DFT results

crystal  case  method  remark  result
Mo(CH2CHCH2)Cp(CO) adsorbed on Mo(110)  -  optB88-vdW//rev-vdW-DF2  the same calculation in rev-vdW-DF2 missed its lab check; some starts fell apart, so it may be short-lived  formation energy (against Mo(s), CH4(g), H2O(g) and H2(g)) 6.54 eV
SiH2 adsorbed on the Ru(10-15) surface  -  r2SCAN+rVV10//rev-vdW-DF2  the same calculation in rev-vdW-DF2 missed its lab check; some starts fell apart, so it may be short-lived  formation energy (against SiH4(g) and H2(g)) -2.44 eV
an O vacancy near the interface of amorphous ZrO2 on amorphous Al2O3  4.2 Å into the amorphous ZrO2 from interface 1, at a site bonded to 3 Zr, Fermi level at the VBM of amorphous ZrO2, against O2 molecules  hybrid DFT (HSE06)  one site in one model; a nearby site is lower; a lower state of another sort isn't counted; a lower structure may be missing; not checked against measurements  formation energy (charge +2) -2.40 eV
BO adsorption on Ru/Si-terminated CsCl-type RuSi(110)  -  r2SCAN+rVV10//rev-vdW-DF2  the same calculation in rev-vdW-DF2 missed its lab check  formation energy (against BH3(g), H2O(g) and H2(g)) -1.69 eV
Si-terminated hexagonal MoSi2(10-11) with adsorbed SiFCH3  -  rev-vdW-DF2  this method missed its lab check  formation energy (against CH4(g), SiH4(g), HF(g) and H2(g)) -1.85 eV
N(CH3)2(ads) on HfSi(210) (Si-term., b < c < a)  -  optB88-vdW//rev-vdW-DF2  the same calculation in rev-vdW-DF2 missed its lab check  formation energy (against CH4(g), NH3(g) and H2(g)) 0.87 eV
Ir(CH2CHCH2)(CH2CCH2)(ads) on IrSi(011) (b < a < c setting) with outermost Si layer  -  rev-vdW-DF2  this method missed its lab check  formation energy (against Ir(s), CH4(g) and H2(g)) 4.85 eV
Cl_O in amorphous In-Ga-Zn-O (In:Ga:Zn = 1:3:2)  E_F = E_CBM, chemical potentials from ½Cl2 and ½O2, O site with bonds of 1.79 Å to Ga, 1.94 and 2.10 Å to Zn and 2.41 Å to In before substitution  DD-PBE0  a learned potential made the glass; not checked against measurements; one site in one model  formation energy (charge +1) 2.99 eV
SiFCH3 adsorbed on Si-terminated C49-TiSi2(021) (axes a < c < b)  -  RPBE//rev-vdW-DF2  the same calculation in rev-vdW-DF2 missed its lab check  formation energy (against CH4(g), SiH4(g), HF(g) and H2(g)) -0.94 eV
peroxo species hosting self-trapped holes (charge state +2) in amorphous InGaZnO4 from a 3 K/ps quench  on atoms within a few Å of an O site at the top of the valence band, originally bonded to Ga at 1.82 Å, Zn at 1.98 Å, Zn at 2.02 Å, Zn at 2.11 Å, Fermi level at the conduction band minimum, against the perfect film  HISS  a learned potential made the glass; not checked against measurements, and a related check on crystals missed; one site in one model  formation energy (charge +2) 4.30 eV
Ti(N(CH3)2)2(CH3)Cl adsorbed on Al-terminated Al3Ti(110)  -  rev-vdW-DF2  this method missed its lab check  formation energy (against Ti(s), CH4(g), NH3(g), HCl(g) and H2(g)) 0.04 eV
CH2NH2 adsorbed on Si-terminated NbSi2(10-12)  -  RPBE//rev-vdW-DF2  the same calculation in rev-vdW-DF2 missed its lab check  formation energy (against CH4(g), NH3(g) and H2(g)) 0.99 eV
V_O near the a-Al2O3/a-InGa3Zn2O8 interface  0.4 Å into the amorphous Al2O3 from interface 2, at a site bonded to 2 Al + 1 Ga + 1 In, Fermi level at the VBM of amorphous InGa3Zn2O8, against O2 molecules  DFT (r2SCAN)  one site in one model; includes a wider rearrangement of the stack; not converged with the cell's size; a lower structure may be missing; not checked against measurements  formation energy (charge +2) 0.50 eV
N_O in amorphous In-Ga-Zn-O (In:Ga:Zn = 2:1:3)  at an O site originally bonded to In at 2.05 Å, Zn at 2.16 Å, In at 2.28 Å, In at 2.29 Å, Fermi level at the conduction band minimum, against ½N2 and ½O2  hybrid DFT (HSE06)  a learned potential made the glass; not checked against measurements, and a related check on crystals missed; a single hole may be bound too weakly; one site in one model  formation energy (charge 0) 4.81 eV
AlH2Cp adsorbed on Al/Rh-terminated RhAl(110)  -  optB88-vdW//rev-vdW-DF2  the same calculation in rev-vdW-DF2 missed its lab check; some starts fell apart, so it may be short-lived  formation energy (against AlH2Cp(g)) -3.03 eV; formation energy (against Al(s), CH4(g) and H2(g)) 3.38 eV
N_O in amorphous In-Ga-Zn-O (In:Ga:Zn = 2:1:1)  in place of an O atom that was bonded to Ga at 1.83 and 1.84 Å and Zn at 2.03 Å, Fermi level at the bottom of the conduction band, with 1/2 N2 and 1/2 O2 as references  HISS  a learned potential made the glass; not checked against measurements, and a related check on crystals missed; one site in one model  formation energy (charge +1) 6.17 eV; formation energy (charge -1) 3.72 eV